Computed values

| Compound | Symmetry | Method | Lattice constant a [Å] | Density [g/cm³] | Mean distance to the nearest neighbour [Å] | Mean distance from La to its 8 nearest neighbours [Å] | measured |
|---|---|---|---|---|---|---|---|
| fluorite-type LaH2 | Fm-3m | DFT (r2SCAN) | 5.667 | 5.144 | 2.454 | 2.454 | a = 5.663 Å (fluorite), density = 5.14 g/cm³ (fcc) |